orthorhombic At3IN4Zr4 (Fmm2) by rev-vdW-DF2 → alloy formation enthalpy from the Pmmn parent compounds ZrNAt and ZrNI -0.041 meV/atom
Zr4N4AtI3 (Fmm2) by rev-vdW-DF2 → alloy formation enthalpy from the Pmmn parent compounds ZrNAt and ZrNI -0.051 meV/atom